free-standing ZrO<sub>2</sub> slab (parent phase: monoclinic P21/c, orientation: (-111), cation layers: 5), with 5 H2O taken up on each face per 44 Å² cell by r2SCAN+rVV10 (remark: not checked against measurements) => longitudinal surface stress along the 6.76 Å edge of the surface cell (negative if compressive) 0.93 N/m, surface stress component perpendicular to the 6.76 Å axis (positive in tension) 0.95 N/m, magnitude of the surface shear stress along the 6.76 Å cell edge 0.13 N/m